Calculated properties

r2SCAN with semicore states predicts that an In atom (bonded to 5 O at 2.11 to 2.19 Å) in amorphous In-Ga-Zn-O (In:Ga:Zn = 2:1:1) (defect-free, quenched sample 3) (remark: such values missed their lab check, which had only other elements; a learned potential made the glass) has a C_Q (e²qQ/h) of ¹¹⁵In of 286 MHz.
r2SCAN+SOC gives intermetallic Li2AuBi (F-43m) (r2SCAN structure) (remark: the lattice has imaginary phonons at 295 K in one or more functionals) a ρ₀λ figure of merit in the constant-mean-free-path approximation of 67.2 ×10⁻¹⁶ Ω m².
ωB97M-V//ωB97X-D3(BJ) predicts that the dissociation of gas-phase InFI2⁺ into InI2⁺ and F (remark: not checked against measurements) has an energy change on dissociation at 0 K of 2.08 eV.
HSE06 on r2SCAN geometries predicts that an O atom (bonded to 3 In and 1 Ga; 3.34 Å from the defect) at interstitial H (charge -1; as H on metal; nearest metals Zn at 1.7 Å, In at 1.9 Å, In at 3.0 Å, In at 3.3 Å and Ga at 3.4 Å) in amorphous In-Ga-Zn-O (In:Ga:Zn = 3:1:1) (remark: such values missed their lab check; a learned potential made the glass; usually not the lowest form at this charge) has a ¹⁷O quadrupolar coupling constant C_Q of 2.21 MHz.
LAK ΔSCF on r2SCAN geometries predicts that an O atom (neighbours Ga at 1.87 Å (which has 4 O), Ga at 1.93 Å (5 O), In at 2.09 Å (5 O); 2.91 Å from the defect) at an O vacancy holding one H (charge +1; as H on metal; the missing O was bonded to 2 In and 1 Ga; nearest metals Ga at 1.8 Å, In at 2.2 Å, In at 3.0 Å, Ga at 3.7 Å and Ga at 3.7 Å) in amorphous InGaZnO4 (remark: not checked against measurements; a learned potential made the glass; without the cell's charged background, about 0.2 eV higher per unit of positive charge) has an O 1s core-level binding energy shift relative to the O average in the defect-free film of 0.15 eV.
rev-vdW-DF2 on r2SCAN+rVV10 geometries gives the reaction B-N + NH3 → B-NH2 + H-N of one molecule with one B-N bond in SiBCN glass (H atomic fraction 8%, model stoichiometry Si28B24N54C8H10) (at one 1.46 Å bond picked for a low transition state, with the attacked B bonded to 1 N and 2 C, and the leaving N to 1 B and 2 Si at angles of 98° and 130° to the bond) (remark: not checked against measurements; the glass is a bond-switching model; this glass's gap and easiest reactions may be those of defects) a reactant complex energy with respect to the isolated molecule and the empty glass of -1.21 eV.
PBE0-D3(BJ)//ωB97X-D3(BJ) predicts that the polar dissociation of an isolated Bi(SH)2 molecule to Bi(SH)⁺ and SH⁻ by electron impact (remark: not checked against measurements) has a thermochemical reaction threshold ΔE(0 K) of 7.63 eV.
LAK on r2SCAN geometries gives an O atom (bonded to 4 In; 3.04 Å from the defect) at an O vacancy holding one H (charge +1; as H on metal; the missing O was bonded to 3 In; nearest metals In at 2.1 Å, In at 2.3 Å, In at 2.5 Å, In at 3.1 Å and In at 3.2 Å) in amorphous indium zinc oxide with an atomic In:Zn ratio of 5:1 (remark: such values missed their lab check; a learned potential made the glass) a ¹⁷O quadrupolar coupling constant C_Q of -1.89 MHz.